When the otherwise clean (10-10) surface of wurtzite ZnO at an adsorbed hydrogen coverage of 11.9 atoms nm⁻² (periodic surface cell, 1.34 nm² in area) is calculated with r²SCAN+rVV10 (remark: a rebuilt layer, which a real surface needn't reach; from a provisional projection), the mean ICOHP of the intact back bonds to O after the modification (surface Zn bonded to 1 H of the added atoms) is -1.97 eV.
We ran r²SCAN+rVV10//rev-vdW-DF2 on HfHCp(NH)Cl adsorbed on Hf/N-terminated HfN(100) (remark: the same calculation in rev-vdW-DF2 missed its lab check) and found that its formation energy (against Hf(s), CH4(g), HCl(g), NH3(g) and H2(g)) is -0.67 eV.
When the N-Si pair (N_P–Si_Ga) in zinc-blende gallium phosphide (F-43m, no. 216) (minimum-energy configuration at every charge state) is calculated with HSE06 (remark: not checked against measurements), the change in formation energy at a hydrostatic volume change of -1.5% (charge -1, Fermi level at the valence band top) is -170 meV, the change in formation energy at a hydrostatic volume change of +1.5% (charge -1, Fermi level at the valence band top) is 156 meV, the change in formation energy at -2% biaxial strain in the (001) plane in the most favourable orientation (charge -1, Fermi level at the valence band top) is -493 meV, the change in formation energy at +2% biaxial strain in the (001) plane in the most favourable orientation (charge -1, Fermi level at the valence band top) is 32 meV, the change in formation energy at -1% strain under uniaxial stress along [110] in the most favourable orientation (charge -1, Fermi level at the valence band top) is -190 meV and the change in formation energy at +1% strain under uniaxial stress along [110] in the most favourable orientation (charge -1, Fermi level at the valence band top) is -73 meV.
When rock salt ZnO with Se on 2.08% of the anion sites (fully relaxed Zn48O47Se supercell) is calculated with LDA (remark: the same calculation in r2SCAN+rVV10 missed its lab check), the energy relative to the wurtzite phase is 244.5 meV per formula unit.
We ran B2GP-PLYP-D3(BJ)//ωB97X-D3(BJ) on the gas-phase dissociative ionization e⁻ + TeMePh → TePh⁺ + CH3 + 2 e⁻ (remark: not checked against measurements) and found that its thermochemical threshold energy at 0 K is 10.00 eV.
We ran PBEsol on a W monomer on Hf(0001) (remark: the same calculation in r2SCAN+rVV10 missed its lab check on barriers; the search for paths was incomplete; functionals disagree on its spin) and found that its barrier for exchange with a surface atom is 0.819 eV.
When oxygen interstitial in melt-quenched amorphous InGaZnO4 (270 K/ps) (at a site where it rests at charge 0 as a peroxide ion, with O bonded to Zn at 2.01 Å, Zn at 2.05 Å, In at 2.34 Å, and O bonded to Zn at 2.06 Å, Ga at 2.14 Å, Fermi level at the conduction band minimum, against ½O2) is calculated with HISS (remark: a learned potential made the glass; not checked against measurements, and a related check on crystals missed; one site in one model; includes a lasting rearrangement of the glass), the formation energy (charge 0) is 0.76 eV.
We ran HSE06-D3(BJ)//r²SCAN+rVV10 on the reaction O-H* + (O)2SiH(NMe2)* → (O)3SiH* + HNMe2 (later ligand exchange; following O-H* + SiH(NMe2)3 → O-SiH(NMe2)2* + HNMe2 and then O-H* + O-SiH(NMe2)2* → (O)2SiH(NMe2)* + HNMe2; the grafted Si is bonded to two O of the surface) on OH-covered a-SiO2 with 4.1 OH nm⁻² (slab model with a 1.45 nm² lateral cell) (remark: r2SCAN+rVV10 missed its lab check on barriers; may be largely strain; one patch of a glass that a learned potential made; the path ends above the lowest product, and the step's own rise may be far lower) and found that its overall barrier (largest rise from any state to a later one, desorption included) is 1.83 eV.
We ran PBEsol ΔSCF on r²SCAN+rVV10 geometries on an N atom (bonded to 2 C and Hf, and to Al of the surface) of intact adsorbed Hf(NMe2)4 on AlN(10-10), with one F on each top Al and one H on each top N (coverage = 1.08/nm2) (remark: its lab check passed, but had no case like this) and found that its core-level N 1s binding energy (from the vacuum level of the adsorbate-free surface, calibrated to one measured line) is 404.15 eV and its core-level N 1s binding-energy shift (relative to the substrate's own line) is 0.65 eV.
We ran harmonic transition-state theory on optB88-vdW//rev-vdW-DF2 on the reaction NH3* + F* → NH2* + HF* on Si/Ti-terminated Ti5Si3(0001) (remark: the same calculation in rev-vdW-DF2 missed its lab check on barriers; the program warned about an electronic state) and found that its log10 of the forward rate constant in s⁻¹ (200 °C, per site at unit coverages) is -8.3, its log10 of the forward rate constant in s⁻¹ (300 °C, per site at unit coverages) is -4.4, its log10 of the forward rate constant in s⁻¹ (400 °C, per site at unit coverages) is -1.7 and its log10 of the backward rate constant in s⁻¹ (300 °C, per site at unit coverages) is 9.7.
When an individual Sb adatom at the Pd(111) B-step with triangular microfacets is calculated with r²SCAN+rVV10 (remark: the slab's magnetism may be an artefact), the energy at the step's foot relative to the terrace is -0.971 eV.
We ran HSE06 on interstitial oxygen in amorphous indium gallium zinc oxide (In:Ga:Zn = 3:2:1) (averaged across sites, EF at the CBM, relative to half the O2 energy) (remark: a learned potential made the glass; not checked against measurements, and a related check on crystals missed) and found that its formation energy (charge -2) is -0.80 eV.
When a Ga atom (bonded to 4 O at 1.80 to 1.89 Å) in amorphous gallium zinc oxide with an atomic Ga:Zn ratio of 2:1 (non-defective cell, melt-quench realization 6) is calculated with LAK on r²SCAN geometries (remark: such values missed their lab check; a learned potential made the glass), the quadrupole coupling C_Q of ⁷¹Ga is 22.1 MHz.
When a Ba-for-Nb substitution (Ba_Nb) in trigonal lithium niobate is calculated with HSE06, the distance from the Ba atom to its nearest neighbour, O (charge +3) is 2.54 Å, the displacement of the Ba atom from the lattice site (charge +3) is 0.36 Å, the distance from the Ba atom to its nearest neighbour, O (charge +1) is 2.39 Å, the displacement of the Ba atom from the lattice site (charge +1) is 0.42 Å, the distance from the Ba atom to its nearest neighbour, O (charge -1) is 2.41 Å and the displacement of the Ba atom from the lattice site (charge -1) is 0.57 Å.
We ran ωB97X-D3(BJ) on the gas-phase addition TS for WO2Cl2 + GeH4 → W(GeH3O)(OH)Cl2 (reaction path with spin multiplicity 1) and found that its magnitude of the imaginary frequency is 643 cm-1, its W-Ge distance (additional bond between the two reactants) is 3.48 Å, its W-Ge Mayer bond order (additional bond between the two reactants) is 0.28 and its total Hirshfeld charge on the first reactant's atoms is -0.11 e.
We ran r²SCAN on cleavage fracture on a (111) plane decorated with Ge_Si substitutional defects in Si (silicon) (Fd-3m, no. 227) (Γ_Ge = 7.8 nm⁻² (1 per primitive 2D cell), cell charge q = 0, cleaved between atomic planes spaced by 2.36 Å) (remark: on a k-mesh that may miss the band edges) and found that its computed band gap (at a rigid opening of 0.25 Å) is 0.73 eV, its computed band gap (at a rigid opening of 0.45 Å) is 0.70 eV, its computed band gap (at a rigid opening of 0.6 Å) is 0.67 eV, its computed band gap (at a rigid opening of 0.65 Å) is 0.65 eV, its computed band gap (at a rigid opening of 0.9 Å) is 0.51 eV and its computed band gap (at a rigid opening of 1.4 Å) is 0.20 eV.
When an Ag-for-In substitution (Ag_In) in cubic indium phosphide (F-43m, no. 216) (minimum-energy configuration at every charge state) is calculated with HSE06, the change in formation energy at a hydrostatic volume change of -1.5% (charge -2, Fermi level at the valence band top) is -24 meV, the change in formation energy at a hydrostatic volume change of +1.5% (charge -2, Fermi level at the valence band top) is 19 meV, the change in formation energy at -2% biaxial strain in the (001) plane in the most favourable orientation (charge -2, Fermi level at the valence band top) is -189 meV, the change in formation energy at +2% biaxial strain in the (001) plane in the most favourable orientation (charge -2, Fermi level at the valence band top) is -238 meV, the change in formation energy at -1% strain under uniaxial stress along [110] in the most favourable orientation (charge -2, Fermi level at the valence band top) is -111 meV and the change in formation energy at +1% strain under uniaxial stress along [110] in the most favourable orientation (charge -2, Fermi level at the valence band top) is -59 meV.
We ran r²SCAN ΔSCF on r²SCAN+rVV10 geometries on a C atom (in C5HF6O2; bonded to H and 2 C, and to 2 Ta of the surface) of reacted hexafluoroacetylacetone (enol) (split into C5HF6O2 (on Ta) and H (on Ta)) on bare θ-TaN(0001), ending in Ta (coverage 1.12 per nm²) (remark: not checked against measurements; the surface is metastable, as it has a lower form; other products may be lower) and found that its core-level C 1s binding-energy shift (relative to C bonded to H and 2 C in gaseous Hhfac, after adding the adsorbate-free surface's work function) is -2.00 eV, its initial-state part of the C 1s shift (relative to C bonded to H and 2 C in gaseous Hhfac, after adding the adsorbate-free surface's work function) is 0.98 eV and its final-state (screening) part of the C 1s shift (relative to C bonded to H and 2 C in gaseous Hhfac, after adding the adsorbate-free surface's work function) is -2.98 eV.
We ran r²SCAN+rVV10 on the ligand transfer F* + SiHCl(CH3)2 → H* + SiFCl(CH3)2, which hands H to a top Mg atom (originally bonded to 5 F) on MgF2 (110) surface (periodic surface cell, 1.58 nm² in area) and found that its zero-point correction to the activation barrier (from the adsorbed state) is -0.06 eV, its zero-point correction to the transition-state energy (relative to the separated reactants) is -0.03 eV and its zero-point correction to the adsorption energy before reaction is 0.03 eV.
When SiH2CH3 on N(CH3)2-precovered (4.0 nm⁻²) Si-terminated tetragonal WSi2(112) (slab area 1.24 × 10⁻¹⁴ cm² per cell) is calculated with optB88-vdW//rev-vdW-DF2 (remark: the same calculation in rev-vdW-DF2 missed its lab check on clean surfaces), the formation energy (against CH4(g), SiH4(g) and H2(g)) is -0.22 eV.
We ran r²SCAN on an O atom (bonded to 3 In and 1 Zn; to 2 In and 1 Zn without the defect; 3.61 Å from the defect) at an O vacancy holding two H (charge +2; as one H on metal and a hydroxyl; the missing O was bonded to 2 In and 2 Zn; nearest metals Zn at 2.2 Å, In at 2.2 Å, Zn at 2.3 Å, In at 2.6 Å and In at 2.9 Å) in amorphous indium zinc oxide with an atomic In:Zn ratio of 2:1 (remark: such values missed their lab check; a learned potential made the glass; includes a lasting rearrangement of the glass) and found that its quadrupole coupling C_Q of ¹⁷O is 3.43 MHz and its field-gradient asymmetry η is 0.75.
When the reaction Al(CH3)2* → AlCH3* + CH3* (decomposition of an adsorbed fragment; the group's CH3 moves to a surface Al atom that is bonded to its site, and its Al atom bonds to a surface As atom that is two bonds from its site) at two bonded surface atoms (Al-CH3 and As-Al(CH3)2) on otherwise clean AlAs(110) surface (slab model with a 1.36 nm² lateral cell) is calculated with rev-vdW-DF2//r²SCAN+rVV10 (remark: r2SCAN+rVV10 missed its lab check on barriers; the surface rearranged as it relaxed), the activation barrier (largest rise from a minimum to a saddle) is 0.38 eV and the reverse barrier is 0.35 eV.
When the Cl-La pair (Cl_O–La_Zr) in monoclinic zirconium dioxide (P2_1/c, no. 14) (O site (3 × Zr, 2.05–2.16 Å), q = +2) is calculated with r²SCAN, the Bader charge of O (one atom 2.0 Å from the defect's centre) is -0.99 e, the Bader charge of O (mean over 2 atoms 2.5 Å from the defect's centre) is -1.33 e, the Bader charge of O (one atom 2.7 Å from the defect's centre) is -1.35 e, the Bader charge of Zr (one atom 2.9 Å from the defect's centre) is 2.59 e, the Bader charge of Zr (one atom 3.0 Å from the defect's centre) is 2.62 e and the Bader charge of O (one atom 3.1 Å from the defect's centre, the lower in value of 2 sorts there) is -1.34 e.
When In on Ga's site next to O on N's site in wurtzite GaN (P63mc) (charge +1, atom: N with 3 Ga at 1.93 to 1.94 Å and 1 In at 2.09 Å, 2.1 Å from the defect) is calculated with HSE06 ΔSCF on r²SCAN geometries (remark: such values missed their lab check), the core-level N 1s binding-energy shift (relative to the perfect crystal) is 0.34 eV.
When cyclo-CCH2CH2CHCHCH2CH2CH adsorbed on Ir(100) is calculated with rev-vdW-DF2 (remark: this method missed its lab check; some starts fell apart, so it may be short-lived), the formation energy (against CH4(g) and H2(g)) is 5.74 eV.
We ran r²SCAN+rVV10//rev-vdW-DF2 on MoO2(acac)2 adsorbed on Mo(321) precovered with 5.4 CO per nm² (1.67 nm² cell, acac: acetylacetonate) (remark: the same calculation in rev-vdW-DF2 missed its lab check on clean surfaces) and found that its adsorption energy (negative if bound) is -5.46 eV.
When a single Sb adatom on Ru(0001), with a quarter layer of O in hcp hollows (2×2) (unreacted adsorbed state) is calculated with r²SCAN+rVV10 (remark: this method missed its lab check; the slab's magnetism may be an artefact), the binding energy against the free atom (positive if bound) is 4.13 eV.
We ran PBEsol on amorphous Ti60Si15C25 (melt-quenched) (remark: some light atoms bonded to each other; a learned potential made the glass) and found that its typical distance from Si to the nearest Si is 2.78 Å, its typical distance from Si to the nearest C is 3.15 Å, its typical distance from Si to the nearest Ti is 2.52 Å, its typical distance from C to the nearest C is 2.87 Å, its typical distance from C to the nearest Ti is 2.05 Å and its typical distance from Ti to the nearest Ti is 2.74 Å.
We ran ωB97M-V/C-PCM//B3LYP-D4 on the aqueous cleavage of the Ge-O bond of Ge(GeH3)3-OGeH3 (a cluster model of germanium's native oxide) by H2O2 (keeping its O-O bond) (3 further explicit waters, etchant at 1 mol/L, direct path with no adduct) (remark: this method missed its lab check; the change with temperature is unreliable; rough, as its top isn't a saddle) and found that its log10 of the Eyring rate per bond in s⁻¹ (80 °C, 1 mol/L of etchant) is -9.0.
We ran PBEsol on HSE06 geometries on Co on Ti's site in rutile TiO2 (P42/mnm) (charge -1, spin 2, about D2h symmetry, nucleus: O with 2 Ti at 1.93 to 1.94 Å and 1 Co at 1.97 Å, 1.97 Å from the atom with the most spin, mean of 2 alike) (remark: the ground state is unsure) and found that its isotropic ¹⁷O hyperfine coupling a is -14.4 MHz, its axial ¹⁷O hyperfine coupling b (A∥ = a + 2b) is -1.66 MHz, its quadrupole coupling eQVzz/h of ¹⁷O is -2.32 MHz and its net spin on the atom (in its Voronoi cell) is 0.139 electrons.
We ran r²SCAN on sulfur replacing platinum at the intrinsic stacking fault on the (111) plane in Pt (platinum) (Fm-3m, no. 225) (remark: not checked against measurements; a lower structure may be missing) and found that its segregation energy (on the site nearest the fault plane, negative if bound) is -0.290 eV.
We ran rev-vdW-DF2 with spin-orbit coupling on a bilayer of boron phosphide on MoSSe (Se-Mo-S from the bottom) in AbA Bc stacking (sites lettered from the bottom, anions in capitals, strained to a common lattice) (remark: not checked against measurements) and found that its valence band maximum relative to the vacuum above (at K) is -5.340 eV, its share of the valence band maximum on layer 1 from the bottom is 3 %, its share of the valence band maximum on layer 2 from the bottom is 97 %, its conduction band minimum relative to the vacuum above (at K) is -4.512 eV, its share of the conduction band minimum on layer 1 from the bottom is 15 % and its share of the conduction band minimum on layer 2 from the bottom is 85 %.